Simulation summary

| Compound | Space group | Case | Functional | Remark | Result |
|---|---|---|---|---|---|
| single H trapped at an O vacancy in amorphous Ga–Zn–O with an Ga:Zn cation ratio of 5:1 | - | averaged over 17 sites, each with 3 Ga neighbours | hybrid DFT (HSE06) | a learned potential made the glass; not checked against measurements; the RPA puts such levels lower in energy | transition level below conduction band (+1/-1) -0.08 eV; transition level below conduction band (+1/-1, after any downhill hop at each charge) -0.19 eV |
| adatom-bearing Co(0001) | - | reaction Co(Me2amd)2* → Co(Me2amd)2(g) (Me2amd = N,N'-dimethylacetamidinate) at the added Co atom (originally bonded to 3 Co), 1.31 nm² slab cell | RPBE//r²SCAN+rVV10 | not checked against measurements; a state may be metastable; another spin state is close in energy | desorption energy of the etch product 1.07 eV |
| one W adatom on the Ir(111) surface biaxially compressed by 3% | - | - | r²SCAN+rVV10 | - | distance to the nearest Ir atom (at the easiest hop's saddle) 2.30 Å; height above the clean surface's outermost atom (at the easiest hop's saddle) 1.83 Å; Bader charge (at the easiest hop's saddle) 0.84 e; magnitude of its Hirshfeld spin moment (at the easiest hop's saddle) 0.00 μB |
| adsorbate reaction H2* + O* ⟶ OH* + H* on the (321) surface of molybdenum | - | - | r²SCAN+rVV10//rev-vdW-DF2 | not checked against measurements | reaction energy (each species adsorbed separately) -0.37 eV |
| tetragonal AgHf | P4/nmm | - | PBEsol + Boltzmann transport with electron-phonon scattering | the same calculation in r2SCAN missed its lab check | phonon-limited resistivity at 295 K (along a) 13.0 μΩ cm; phonon-limited resistivity at 295 K (along c) 17.7 μΩ cm; phonon-limited resistivity at 295 K (from the conductivity's mean over directions) 14.2 μΩ cm; electron mean free path at 295 K, as ρλ over the phonon-limited resistivity 9.24 nm |
| monoclinic hafnium(IV) oxide | P21/c | Cu(Hf), net magnetization 2 μB (q = -1), 1 μB (q = -2), metastable geometry for q = -1 | hybrid DFT (HSE06) | from an extrapolated curve; such values missed their lab check | relaxation energy (charge -1, from the geometry of charge -2) 1.19 eV; Huang Rhys factor (charge -1, from the geometry of charge -2) 37 |
| L12 scandium trialuminide | - | Ir(Al) | DFT (PBEsol) | not checked against measurements | relaxation volume -3.8 Å³; slope of the formation energy with tensile biaxial strain in the (001) plane (minimum over orientations) 8 meV/%; slope of the formation energy with tensile biaxial strain in the (001) plane (maximum over orientations) 47 meV/%; slope of the formation energy with tensile strain under uniaxial stress along [100] (minimum over orientations) 3 meV/%; slope of the formation energy with tensile strain under uniaxial stress along [100] (maximum over orientations) 35 meV/% |
| thermal ALD of IrAl on Al/Ir-terminated IrAl(110) from Ir(acac)(CO)2, then Al(N(CH3)2)3, then H2 | - | doses: 10 Pa for 2 s then 100 Pa for 10 s then 100 Pa for 10 s, with 5 s purges, acac: acetylacetonate | a mean-field microkinetic model on rev-vdW-DF2 (worse than guessing on published processes) | this model missed its lab check; growth from the precursor alone may be false; the model has no sink for the precursor's carbon, so any that stays limits growth; no growth of IrAl, with solid Al2O3 favoured; that may be false, as this functional puts deposition too far uphill; the cycles swing, perhaps falsely, and their mean is taken | net Al growth per cycle (200 °C) 0.038 atoms/nm²; net Ir growth per cycle (200 °C) 0.052 atoms/nm² |
| gaseous WCl4 | - | partial pressure 10 Pa in 100 Pa of N2 | unimolecular rate theory on r²SCAN-D4//PBE0-D3(BJ) | the same calculation in ωB97M-V missed its lab check on main-group rates | log10 of an upper bound on the total one-step unimolecular decomposition rate in s⁻¹ (100 °C) -37.0; log10 of an upper bound on the total one-step unimolecular decomposition rate in s⁻¹ (200 °C) -25.7; log10 of an upper bound on the total one-step unimolecular decomposition rate in s⁻¹ (300 °C) -18.6; log10 of an upper bound on the total one-step unimolecular decomposition rate in s⁻¹ (400 °C) -13.7 |
| SiMe3(OH) adsorbed on bare α-Al2O3(0001) | - | coverage 0.73 per nm², reacted: split into SiC2H7O (on Al and O) and CH3 (on Al), 1 Si-C bond opened | r²SCAN+rVV10 | not checked against measurements; other products may be lower | reactive adsorption energy from the gas (negative if exothermic) -2.04 eV |
| atomic Mg incorporated interstitially in silicon-rich a-SiN:H ([H] = 13 at.%) | - | for q = 0, averaged over cells with only the lowest-energy site of each counted | DD-PBE0 on r²SCAN geometries | not checked against measurements; the glass is a bond-switching model | solution energy (against a free Mg atom) -1.51 eV |
| the aqueous oxidation of the Ge-H bond of GeH(GeH3)2-H (a cluster model of germanium) by HO2⁻ | - | 1 further explicit water, etchant at 1 mol/L, one-step oxidation | ωB97M-V/C-PCM//B3LYP-D4 | this method missed its lab check; with so few waters the separated reactants lie too high, so the etchant seems too reactive | Gibbs energy of the reactant complex relative to the separated reactants (25 °C) 39.2 kJ/mol; Gibbs energy of the product complex relative to the separated reactants (25 °C) -337.6 kJ/mol |
| unsupported 6-cation-layer ZrO2 (010) slab cleaved from the antipolar Pbca phase | - | planes indexed in a 10.1 Å × 5.3 Å × 5.1 Å cell, no surface passivation, after in-plane cell relaxation, using pre-relaxation areas | r²SCAN+rVV10 | not checked against measurements | mean bond length of O bound to 2 cations (at the surface) 1.97 Å; mean Bader charge of O bound to 2 cations (at the surface) -1.22 e; mean bond length of O bound to 3 cations (at the surface) 2.11 Å; mean Bader charge of O bound to 3 cations (at the surface) -1.34 e; mean bond length of O bound to 4 cations (at the surface) 2.28 Å; mean Bader charge of O bound to 4 cations (at the surface) -1.39 e |
| the gas-phase dissociation SiF(NHMe) → Si(NHMe) + F | - | - | CCSD(T)//ωB97X-D3(BJ) | not checked against measurements | bond dissociation energy at 0 K 6.31 eV |
| CH3CHC(O)CHCHCHC* + O* → CH2CHC(O)CHCHCHC* + OH* step on the (111) surface of Rh | - | - | optB88-vdW//rev-vdW-DF2 | not checked against measurements | reaction energy (each species adsorbed separately) 0.21 eV |
| non-crystalline In-Zn oxide of metal composition In:Zn = 1:3 | - | In atom (bonded to 6 O; 3.59 Å from the defect) at an O vacancy holding two H (charge +2; as one H on metal and a hydroxyl; the missing O was bonded to 1 In and 3 Zn; nearest metals Zn at 2.0 Å, Zn at 2.3 Å, Zn at 2.4 Å, In at 2.4 Å and Zn at 3.2 Å) | LAK on r²SCAN geometries | such values missed their lab check, which had only other elements; a learned potential made the glass; the sign means little, as η is near 1 | quadrupole coupling C_Q of ¹¹⁵In -106 MHz |